DFT results

monoclinic HfO2 in P2_1/c, Al substituting for Hf neighboring Ta substituting for Hf, charge -1, spin 1/2, about C1 symmetry, nucleus: Hf with 7 O at 2.05 to 2.29 Å, 3.24 Å from the atom with the most spin by DFT-HSE06 → net spin on the atom (in its Voronoi cell) 0.036 electrons, net d spin on the atom (in its PAW sphere) 0.030 electrons
4H-SiC in P6_3mc, Ta interstitial, 4H polytype, charge +2, spin 1/2, about Cs symmetry, nucleus: Si with 4 C at 1.84 to 2.01 Å and 1 Ta at 2.51 Å, 2.51 Å from the atom with the most spin, mean of 2 alike by PBEsol on HSE06 geometries → net spin on the atom (in its Voronoi cell) 0.038 electrons